compound; symmetry; case; theory; remark; result
Sb in place of one Mo atom 2.5 Å below the Mo(111) surface; -; -; RPBE on rescaled rev-vdW-DF2 geometries; the same calculation in rev-vdW-DF2 missed its lab check on pure metals; "substitution energy (Sb taken from gaseous SbH3 minus 3/2 H2, Mo returned to solid Mo) 0.45 eV; segregation energy (from the like site 5.2 Å deep, negative if this site is favored) 0.26 eV"
aluminum nitride; -; gallium–hydrogen defect pair (Ga_Al–H_i), charge -1, Cs symmetry, local vibrational mode: the highest of 3; DFT-r2SCAN; -; "harmonic wavenumber 1706 cm-1; harmonic wavenumber (D in place of the defect's H) 1226 cm-1"
ordered Hf0.5Zr0.5O2; Pc, no. 7; yttrium–hydrogen defect pair (Y_Hf–H_i), polar orthorhombic phase, Hf and Zr in alternate (001) planes, charge -1, spin 1/2, about C1 symmetry, nucleus: Zr with 7 O at 2.10 to 2.30 Å and 1 H at 2.57 Å, with the most spin; PBEsol on HSE06 geometries; "hardly checked against measurements for such a metal; this charge is never the stable one; the orbital term is left out, and may be large; the isotropic part lacks core polarization"; axial ⁹¹Zr hyperfine coupling b (A∥ = a + 2b) -15.1 MHz
amorphous In-Ga-Zn oxide (In:Ga:Zn = 2:1:2); -; "O atom (bonded to 1 In and 3 Zn; 3.33 Å from the defect) at an O vacancy (charge +2; the missing O was bonded to 2 In and 1 Ga; nearest metals Ga at 2.0 Å, In at 2.4 Å, In at 2.4 Å, Zn at 3.1 Å and Ga at 3.3 Å)"; DFT-r2SCAN; "not checked against measurements; a learned potential made the glass; without the cell's charged background, about 0.2 eV higher per unit of positive charge; with the core hole its sign may differ"; "initial-state O 1s binding-energy shift (relative to its element's mean in the defect-free film) 0.71 eV; initial-state O 1s binding-energy shift (relative to the same atom without the defect) 0.28 eV"
non-crystalline In-Ga oxide of metal composition In:Ga = 1:1; -; "Ga atom (bonded to 4 O; to 5 O without the defect; 2.83 Å from the defect) at an O vacancy holding one H (charge +1; as H on metal; the missing O was bonded to 1 In and 2 Ga; nearest metals Ga at 1.6 Å, In at 2.2 Å, Ga at 2.8 Å, In at 3.4 Å and Ga at 3.6 Å)"; DFT-r2SCAN; "such values missed their lab check; a learned potential made the glass; includes a lasting rearrangement of the glass"; "quadrupole coupling C_Q of ⁷¹Ga 11.2 MHz; field-gradient asymmetry η 0.49"
bare MgO(100) surface; -; ligand transfer O* + GeF4 → O-GeF3* + F*, which hands F to a top Mg atom (originally bonded to 5 O), 1.41 nm² slab cell; r2SCAN+rVV10; -; "length of the new F-Mg bond in the product 1.83 Å; length of the new Ge-O bond in the product 1.72 Å"
m-zirconium oxide; -; gallium–vacancy defect pair (Ga_Zr–Vac_O), charge 0, spin 1/2, on the O site with 3 Zr at a mean 2.09 Å, about C1 symmetry, nucleus: O with 1 Ga at 1.91 Å and 2 Zr at 2.04 to 2.16 Å, 4.04 Å from the atom with the most spin; DFT-HSE06; this charge is never the stable one; "isotropic ¹⁷O hyperfine coupling a -19.2 MHz; axial ¹⁷O hyperfine coupling b (A∥ = a + 2b) -2.37 MHz; quadrupole coupling eQVzz/h of ¹⁷O -2.72 MHz; field-gradient asymmetry η 0.21; net spin on the atom (in its Voronoi cell) 0.030 electrons; net s spin on the atom (in its PAW sphere) 0.002 electrons"
osmium monosilicide; Pm-3m, no. 221; isolated 2.91 nm thick (110) slab, 14-monolayer film, J ∥ [001], 300 K; PBEsol + non-self-consistent spin-orbit coupling on rescaled r2SCAN geometries; not checked against measurements; "ballistic conductance per width (Fermi level shifted by -0.2 eV) 20.4 G₀/nm; ballistic conductance per width (Fermi level shifted by -0.1 eV) 19.6 G₀/nm; ballistic conductance per width (Fermi level shifted by +0.1 eV) 14.8 G₀/nm; ballistic conductance per width (Fermi level shifted by +0.2 eV) 15.5 G₀/nm"
diamond cubic Si; Fd-3m; Ga on Si's site next to interstitial Mn, charge 0, spin 2, about Cs symmetry, nucleus: Si with 3 Si at 2.35 to 2.39 Å, 1 Ga at 2.47 Å and 1 Mn at 2.70 Å, 2.7 Å from the atom with the most spin, mean of 2 alike; DD-PBE0 on HSE06 geometries; the isotropic part lacks core polarization; "isotropic ²⁹Si hyperfine coupling a -5.92 MHz; axial ²⁹Si hyperfine coupling b (A∥ = a + 2b) -2.17 MHz"
antipolar Pbca HfO2 (001) slab in vacuum (6 cation layers); -; clean surfaces, biaxial strain ε = +1.5%, indices of the 10.0 × 5.2 × 5.0 Å bulk cell; one-shot HSE06 on r2SCAN+rVV10 orbitals and geometries; "not checked against measurements; it may have no barrier to the lower form; only metastable"; "surface energy (mean of both faces, relative to the equally strained crystal) 1.79 J/m²; energy relative to the bulk monoclinic (P21/c) phase without strain 577.9 meV per cation"
cubic strontium titanium oxide; Pm-3m, no. 221; barium substitutional on titanium; DD-RSH-CAM; -; "distance from the Ba atom to its nearest neighbour, O (charge 0) 2.33 Å; displacement of the Ba atom from the lattice site (charge 0) 0.69 Å; distance from the Ba atom to its nearest neighbour, O (charge -2) 2.31 Å; displacement of the Ba atom from the lattice site (charge -2) 0.44 Å"
a single Cu adatom on Al(111) with Sn in a quarter of its top layer; -; -; r2SCAN+rVV10; "not checked against measurements; the adatom is metastable, as it's lower once it enters or rearranges the surface; the added element's arrangement is assumed"; "hopping diffusion barrier in the easiest direction 0.619 eV; barrier for exchange with a surface atom 0.397 eV"
amorphous HfO2 on single-layer WSe2; -; "W atom (bonded to 1 H at 1.86 Å and 5 Se at 2.50 to 2.53 Å; bonded to the added H; 3.1 Å into the monolayer WSe2 from the other interface) at a Se vacancy with added 2 H (charge -1; spin moment 1 μB; 2.0 Å into the monolayer WSe2 from the interface) in a stack"; HSE06 on HSE06+D3(BJ) geometries; one small model of the interface; intrinsic-atomic-orbital (IAO) charge of W (ground state) 0.33 e
amorphous Ga-Zn oxide (Ga:Zn = 1:2); -; "Zn atom (bonded to 4 O; 3.65 Å from the defect) at interstitial H (charge -1; as a hydroxyl; nearest metals Zn at 2.4 Å, Zn at 2.4 Å, Zn at 2.7 Å, Zn at 2.9 Å and Ga at 3.3 Å)"; DFT-r2SCAN; "such values missed their lab check; a learned potential made the glass; metals trap two of the electrons, and in HSE06 such forms are almost never as stable as charge +1; includes a lasting rearrangement of the glass"; "quadrupole coupling C_Q of ⁶⁷Zn -8.6 MHz; field-gradient asymmetry η 0.36"
RhSi; Pnma; Ta migration by the vacancy mechanism, on Rh's site, paired with a vacancy of Rh, axes b < a < c; DFT-r2SCAN; -; "Bader charge of Ta (in the lowest state) 1.28 e; magnetic moment of Ta (in the lowest state) 0 μB; relaxation volume (in the lowest state) 0.7 Å³; shortest Ta-Si distance (in the lowest state) 2.54 Å; shortest Ta-Rh distance (in the lowest state) 2.67 Å"
wurtzite-structure GaN with 33.3% of its cation sites occupied by Lu; -; (0001) epitaxial film, biaxial strain of 0%, alloy modelled by one Ga32Lu16N48 SQS, spatially uniform P reversal passing through hexagonal BN-like layers; r2SCAN+rVV10; -; "mean travel of the anions relative to the cations 1.184 Å; effective charge of an anion over its travel -3.02 e"
the aqueous half-reaction [SnCl2(OH)2(H2O)2] + 2 H⁺ + 2 e⁻ ⇌ [SnCl2(H2O)] + 3 H2O; -; -; PBE0-D3(BJ)/SMD//B3LYP-D4 with no outer waters; "the same calculation in ωB97M-V/SMD missed its lab check; the method's mean absolute error on like measurements is 0.38 V"; standard reduction potential vs SHE 0.54 V
amorphous HfO2 on single-layer MoS2; -; "Hf atom (bonded to 5 O at 1.93 to 2.36 Å and 1 S at 2.94 Å; 2.1 Å from the defect's centre; 1.4 Å into the amorphous HfO2 from the interface) at an O dangling bond (backed by two Hf) (charge 0; spin moment 1 μB; 1.2 Å into the amorphous HfO2 from the interface) in a stack"; HSE06 ΔSCF on HSE06+D3(BJ) geometries; "atoms' shifts narrowly missed their lab check; one small model of the interface; the mean of any spin-split line; the frozen core made Hf's shifts 21% too large in test molecules"; core-level Hf 4f binding-energy shift (relative to the same atom without the defect) -0.05 eV
near-interface Ga dangling bond with three N back-bonds at SiO2 on both polar faces of Al0.25Ga0.75N; -; 0.6 Å into the Al0.25Ga0.75N from interface 1, the metal face, (0001), of Al0.25Ga0.75N against SiO2, total charge 0, reaction: among the atoms of Ga-Cl + H2O, a step that breaks Al-Cl and forms Al-O; r2SCAN+rVV10; "one path at one site in one model; a more direct path may be much lower; may include a change elsewhere in the stack; the reactants have a lower arrangement; not checked against measurements"; forward barrier 0.39 eV
amorphous oxide with a metal composition of In:Ga:Zn = 4:2:3; -; "In atom (neighbours O at 2.11, 2.11, 2.19 and 2.29 Å; nearest metal Zn at 3.28 Å; 2.32 Å from the defect) with the most spin in its sphere at an O vacancy holding one H (charge 0; as H on metal; the missing O was bonded to 3 In; nearest metals In at 2.1 Å, In at 2.2 Å, In at 2.3 Å, Ga at 3.0 Å and Zn at 3.4 Å)"; LAK on r2SCAN geometries; "a learned potential made the glass; it may ionize in a larger cell; this form is never the stable one in HSE06"; "net s spin on the atom (in its PAW sphere) 0.192 electrons; net p spin on the atom (in its PAW sphere) 0.052 electrons; net d spin on the atom (in its PAW sphere) -0.004 electrons"
cubic indium sesquioxide; -; tellurium substitutional on oxygen, net magnetization 0 μB (q = +4), 1 μB (q = +3); HISS; "it has rearranged away from the named sites; one charge is never the lowest (negative U); the host also self-traps holes; from an extrapolated curve; such barriers missed their lab check, and real ones can be far lower"; Marcus capture barrier (hole capture at charge +3) 0.29 eV
(0001) surface of β-Si3N4 with NH2 and NH coverages of 6.0 and 6.0 nm⁻²; -; "O atom (in a molecule with no bond to the surface; bonded to H and C; accepting an H bond from N, donating an H bond to N) of intact adsorbed BuOH, coverage 0.67 × 10¹⁴ cm⁻²"; r2SCAN on r2SCAN+rVV10 geometries; -; "Bader charge of O (ground state) -1.22 e; Bader charge of O (with the core hole, counting its charge) -0.75 e; adsorbate's gain of Bader electrons with the core hole (which overstates the charge transfer) 0.13"
amorphous In-Ga-Zn oxide (In:Ga:Zn = 1:4:1); -; "Ga atom (neighbours O at 1.79, 1.81 and 1.86 Å; H at 1.71 Å; nearest metal Zn at 3.05 Å; 1.71 Å from the defect) at an O vacancy holding one H (charge +1; as H on metal; the missing O was bonded to 1 In, 1 Ga and 1 Zn; nearest metals Ga at 1.9 Å, In at 2.1 Å, Zn at 2.2 Å, Ga at 3.5 Å and Zn at 3.6 Å)"; r2SCAN ΔSCF; "not checked against measurements; a learned potential made the glass; without the cell's charged background, about 0.2 eV higher per unit of positive charge"; core-level Ga 2p binding-energy shift (relative to its element's mean in the defect-free film) 0.08 eV
CNH2* → CNH* + H* on the Al-terminated D0₂₃ ZrAl3(110) surface; -; -; rev-vdW-DF2; -; "N-H distance in the transition state (breaking bond) 1.61 Å; magnitude of the transition state's imaginary frequency (rigid slab) 888 cm-1; net Bader charge on the adsorbate in the transition state -2.19 e; zero-point correction to the forward barrier -0.23 eV"
AlP (space group F-43m) doped with 3.8×10²⁰ cm⁻³ Se occupying 1.56% of the P sublattice; -; periodic arrangement of neutral dopant atoms, cell size and shape as in the undoped r2SCAN bulk; DFT-r2SCAN; not checked against measurements; "mean linear lattice strain if the cell were freed 0.021 %; linear lattice strain per dopant density 0.55 Å³; calculated change in the band gap from the dopants' lattice strain alone 0.001 eV"
non-crystalline In-Ga oxide of metal composition In:Ga = 1:2; -; "H atom (neighbours Ga at 1.58 Å (which has 3 O), In at 2.36 Å (5 O); nearest O at 2.75 and 2.77 Å) at an O vacancy holding one H (charge -1; as H on metal; the missing O was bonded to 2 In and 1 Ga; nearest metals Ga at 1.6 Å, In at 2.4 Å, In at 2.5 Å, Ga at 3.2 Å and Ga at 3.4 Å)"; HSE06 on r2SCAN geometries; "such values missed their lab check, which had only other elements; a learned potential made the glass; metals trap two of the electrons, and in HSE06 such forms are almost never as stable as charge +1; includes a lasting rearrangement of the glass"; "quadrupole coupling C_Q of ²H 0.079 MHz; field-gradient asymmetry η 0.12"
platinum dialuminide; Fm-3m, no. 225; palladium substitutional on aluminum; RPBE on r2SCAN geometries; not checked against measurements; solution energy (against bulk Pd and bulk Al) 0.88 eV
tantalum(V) nitride; Cmcm, no. 63; palladium substitutional on tantalum, Wyckoff position 4c, coordinated by 6 N at an average distance of 2.08 Å; DFT-HSE06; "a lower state may be missing; less sure for a partly filled d or f shell"; "transition level above valence band (-2/-3) 1.52 eV; transition level below conduction band (-2/-3) 0.75 eV"
gallium antimonide; -; silver substitutional on gallium; DD-RSH-CAM; "an unsure finite-size correction; spin-orbit coupling matters here, and is left out; may be too deep; less sure for a partly filled d or f shell; a charge may not be stable"; "transition level above valence band (0/-1) 0.24 eV; transition level below conduction band (0/-1) 0.77 eV; transition level above valence band (-1/-2) 0.46 eV; transition level below conduction band (-1/-2) 0.55 eV"
loss of one F atom from adsorbed PtF4 to the Pt(111) surface, leaving PtF3* and F*; -; -; harmonic transition-state theory on rev-vdW-DF2; this method missed its lab check on barriers; "log10 of the forward rate constant in s⁻¹ (200 °C) 6.2; log10 of the forward rate constant in s⁻¹ (300 °C) 7.3; log10 of the forward rate constant in s⁻¹ (400 °C) 8.1; log10 of the backward rate constant in s⁻¹ (300 °C, per site at unit coverages) 6.6"
single Cs adatom on a free-standing pristine 1T-PtS2 monolayer; -; -; rev-vdW-DF2 on r2SCAN+rVV10 geometries; not checked against measurements; barrier to pass through the sheet from where it lands 7.91 eV
unsupported 6-cation-layer slab model of the rutile (P42/mnm) GeO2 (101) surface; -; 1 × (one O → 2 Cl) per face, 2×1 cell, 46 Å²; r2SCAN+rVV10; "not checked against measurements; the k-mesh can miss a band edge"; "electron affinity (from the bulk band edge, face with the higher vacuum level) 5.87 eV; electron affinity (from the bulk band edge, face with the lower vacuum level) 5.82 eV"